CuNi2InSb in P3m1 by vdW-DF-cx -> ΔHf 0.00 eV/atom
Cu₃Al₂Sn in Amm2, #38 by PET-OMAD-S (machine-learned potential) -> ΔHf -0.02 eV/atom
Heusler MnCo₂Sb in Fm3̄m, #225 by SevenNet-0 (machine-learned potential) -> ΔHf -0.12 eV/atom
Sc₄SbS₂ in Cmcm, #63 by PET-OMAD-S (machine-learned potential) -> ΔHf -1.52 eV/atom
MgNbRh₂ in Fm3̄m, #225 by HSE06 -> ΔHf -0.66 eV/atom
In₂Ga₂NAs₃ in P3m1, #156 by SCAN (remark: doubtful: it includes the strain energy of another functional's geometry) -> ΔHf -0.02 eV/atom
BaAs₃ in P2₁/c, #14 by rMS-RPBEl (remark: doubtful: it includes the strain energy of another functional's geometry) -> ΔHf -0.66 eV/atom
CdHg2Zn2S5 in R3m by HSE06 -> ΔHf -0.61 eV/atom